Computed values

## K interstitial in a-LaAlO3, charge +1, mean over cells
DFT (r2SCAN) results
remark: a learned potential made the glass
K Bader charge, transition-state configuration of migration: 0.79 e
total spin magnetic moment at the top of the migration barrier: 0 μ_B
NN distance of K (migration transition state, TS): 2.42 Å
elastic strain energy of the glass network at the migration transition state: 3.04 eV